r²SCAN+rVV10 gives Tl2CeS3 in C2/m a band gap pressure coefficient of -47.3 meV/GPa, a computed ∂Eg/∂(ln V) of 1.90 eV, a computed dE_g^dir/d ln V of 1.90 eV and a hydrostatic bulk modulus of 40.2 GPa. DFT (r2SCAN) gives TiWTc in Cmcm a computed bandgap energy of 0.00 eV. r²SCAN+rVV10 gives RbTl2Cu2Br7 in R32 a density of states at the Fermi level with spin-orbit coupling of 0.51 per eV per atom. r²SCAN+rVV10 gives Ba2InGeTe5 in Cmc2_1 a ⟨V_Bader⟩(Ba) of 28.2 Å³, a ⟨V_Bader⟩(In) of 23.2 Å³, a ⟨V_Bader⟩(Ge) of 21.5 Å³ and a ⟨V_Bader⟩(Te) of 43.0 Å³. r²SCAN+rVV10 gives CaSc2Te4 in Imma a band gap pressure coefficient of -60.9 meV/GPa, a computed ∂Eg/∂(ln V) of 2.51 eV, a computed dE_g^dir/d ln V of 2.51 eV and a hydrostatic bulk modulus of 41.3 GPa. r²SCAN+rVV10 predicts that (H3O)Ag(HSO4)2 in P2_1/c has a stiffness matrix element C11 of 40.1 GPa, a stiffness matrix element C12 of 22.4 GPa, a stiffness matrix element C13 of 18.4 GPa, a stiffness matrix element C22 of 68.8 GPa, a stiffness matrix element C23 of 33.0 GPa and a stiffness matrix element C33 of 60.5 GPa. DFT (r2SCAN) gives Ce5AcN6 in C2/m a magnetic moment per atom of 0.30 μ_B/atom. DFT (r2SCAN) predicts that SrNi2Al3 in Cmcm has an average partial charge on strontium by Bader partitioning of 1.26 e, an average partial charge on nickel by Bader partitioning of -2.23 e and an average partial charge on aluminum by Bader partitioning of 1.07 e. hybrid DFT (HSE06) gives Ba5Cr5O14 in C2/m a computed lowest direct bandgap of 1.89 eV. r²SCAN+rVV10 shifted to the HSE06 gap predicts that Pb3MgCl8 in R-3m has an optical absorption edge at 1 μm⁻¹ (direct transitions only) of 4.43 eV, a computed absorption onset relative to the band gap of 0.26 eV, an optical absorption edge at 10 μm⁻¹ (direct transitions only) of 5.04 eV, an α_dir(589 nm) of 0.00 per μm and a photovoltaic efficiency limit of a 0.5 μm film from direct optical transitions of 0.0 %. DFT (r2SCAN) predicts that Er3Ga5O12 in Ia-3d has a dNN(Ga–O) of 1.84 Å and a dNN(Er–O) of 2.32 Å. DFT (r2SCAN) gives KHTeO3 in P-1 an electron effective mass of 1.20 m0.